Compound, System, Functional, Remark, Energy of the initial state with respect to a lone neutral passivated site and a free HF molecule [eV], Final-state energy minus the summed energies of the separate neutral passivated site and gas-phase HF molecule [eV], Total-energy change from separated reactants to separated products [eV]
"near-interface Si dangling bond (back bonds: 2 Si, 1 O) in HfSiO4 on Si(001)", "0.6 Å into the Si from interface 2, the lower (001) face of Si against HfSiO4, total charge 0, reaction: Si-H + HF → Si-F + H2", r2SCAN meta-GGA, one path at one site in one model; an end point may not be fully relaxed; not checked against measurements, -0.30, -1.09, -1.26